Calculated properties

Task: estimate the PBEsol result for Sb$_{2}$VW (P$\bar{3}$m1, #164).
Answer: magnetic moment 0.2 μ_B/atom

Task: estimate the r2SCAN result for CrFeGaO$_{4}$ (Imma, #74).
Answer: magnetic moment 0.1 μ_B/atom

Q: What does PBE give for PrAlSn (I41md) (-1.5% biaxial strain in the (001) plane)?
A: The magnetic moment is 0.8 μ_B/atom.

Task: estimate the PBE result for Al$_{2}$Hf$_{2}$MnMo (Amm2, #38) (under biaxial strain of +1% in the (010) plane).
Answer: magnetic moment 0.2 μ_B/atom

Q: What does r2SCAN give for Fe$_{2}$K$_{2}$O$_{5}$Rb$_{4}$ (C2/m, #12)?
A: The magnetic moment is 0.0 μ_B/atom.

Q: What does WC give for gamma′-Fe4C (Pm-3m) (spins ferromagnetic)?
A: The magnetic moment is 1.6 μ_B/atom.

Q: What does PBE give for TiBiAl2O6 (R3)?
A: The magnetic moment is 0.1 μ_B/atom.

Q: What does PBE give for InNiSb (Pna2$_{1}$, #33)?
A: The magnetic moment is 0.0 μ_B/atom.

Q: What does PBEsol give for O$_{4}$TaV (P$\bar{4}$2$_{1}$m, #113) (opposite spins on successive (100) layers)?
A: The magnetic moment is 0.0 μ_B/atom.

Q: What does PBE give for CoFe$_{2}$Pd (P4/mmm, #123) (under biaxial strain of -4.5% in the (001) plane)?
A: The magnetic moment is 1.8 μ_B/atom.

Q: What does PBEsol give for CCrTi (R3m, #160) (in the unit cell of TiTaC)?
A: The magnetic moment is 0.4 μ_B/atom.

Q: What does LDA give for TiCo2Al (P4/mmm) (-3% uniaxial strain along [001])?
A: The magnetic moment is 0.0 μ_B/atom.
Measurements on unstrained TiCo2Al (L2_1, Fm-3m) find a saturation moment per atom of 0.175 μB.

Q: What does AM05 give for Ni$_{3}$Pt (Pm$\bar{3}$m, #221) (in the unit cell of Ni$_{3}$Fe) (remark: doubtful)?
A: The magnetic moment is 0.4 μ_B/atom.
In experiments on unstrained Ni3Pt (Cu3Au type (L1_2), ordered, Pm-3m), the saturation moment per atom is 0.38 μB (annealed, ordered; extrapolated to 0 K).

Q: What does r2SCAN+rVV10 give for NdVO3 (Pm-3m)?
A: The magnetic moment is 1.0 μ_B/atom.

Q: What does r2SCAN give for LiHgCrF6 (P-31c)?
A: The magnetic moment is 0.3 μ_B/atom.

Task: estimate the r2SCAN result for CsVO$_{3}$ (cesium metavanadate) (Pbcm, #57).
Answer: magnetic moment 0.0 μ_B/atom